Task: estimate the r2SCAN result for Mo-doped Σ9 (221)[1-10] symmetric tilt grain boundary of fcc Cu (on a Cu site at a distance of 3.4 Å from the grain boundary plane, 1 solute atom per 0.77 nm² of boundary) (remark: this method missed its lab check).
Answer: solute binding energy relative to a substitutional site in bulk Cu, negative if bound -0.19 eV

Q: What does PBEsol give for interfacial Mn in the Cu(111)/N-TaN(0001) coincidence interface (N-terminated TaN, WC structure type) (interfacial solute density of one atom per 0.66 nm², 4:3 surface cells in coincidence at 30°, TaN side strained by -0.6% and -0.6%) (remark: not checked against measurements; an idealized interface, with no sites tried inside the TaN)?
A: The E<sub>seg</sub> at the most favorable segregation site, relative to a substitutional site in bulk Cu (negative if bound) is -1.01 eV.

Task: estimate the r2SCAN result for Ni at the Cu(111)/TiN(111) coincidence interface with N-terminated TiN (solute on the most compressed Cu site, one per 0.66 nm², 4:3 cell match, 30° rotation, TiN strain -2.4% and -2.4%) (remark: not checked against measurements; an idealized interface, with no sites tried inside the TiN).
Answer: solute binding energy relative to a substitutional site in bulk Cu, negative if bound -0.03 eV

Task: estimate the PBEsol result for Pt solute at the CSL-matched Cu(111)‖Ru(0001) interface (solute coverage 1 atom per 0.72 nm², 13:12 coincidence cell, 16.1° rotation, Ru strained -2.7% and -2.7%) (remark: not checked against measurements; an idealized interface, with no sites tried inside the Ru).
Answer: E<sub>seg</sub> at the most favorable segregation site, relative to a substitutional site in bulk Cu (negative if bound) 0.04 eV